DFT results

A Ga atom (bonded to 4 O; 2.82 Å from the defect) at an O vacancy holding two H (charge 0; as two H on metals; the missing O was bonded to 2 In, 1 Ga and 1 Zn; nearest metals Ga at 1.7 Å, Zn at 2.0 Å, In at 2.2 Å, In at 2.6 Å and Zn at 3.3 Å) in amorphous InGaZnO4 quenched at 3 K/ps was studied in HSE06 on r2SCAN geometries (remark: such values missed their lab check; a learned potential made the glass), where its ⁷¹Ga C_Q equals -17.6 MHz.